First-principles data

alpha-alumina (R-3c, no. 167), V_{O}–C_{Al} center, net spin 2 μB at charge -1 and 1 μB at charge -2
functional: HSE06
remark: the same atoms are lower as another defect; it has rearranged away from the named sites; such values missed their lab check
relaxation energy (charge -1, from the geometry of charge -2): 1.76 eV
Huang Rhys factor (charge -1, from the geometry of charge -2): 23
effective phonon energy (charge -1, along the -1/-2 configuration coordinate): 72 meV
relaxation energy (charge -2, from the geometry of charge -1): 1.80 eV
Huang Rhys factor (charge -2, from the geometry of charge -1): 24
effective phonon energy (charge -2, along the -1/-2 configuration coordinate): 70 meV